Calculated properties

formula  symmetry  case  theory  γ_surf [J/m²]
tetragonal lithium lutetium chloride (Li2LuCl5)  I4/m  (100) surface plane, 12.1 Å thin film  PET-MAD-S 1.6 (machine-learned potential)  0.44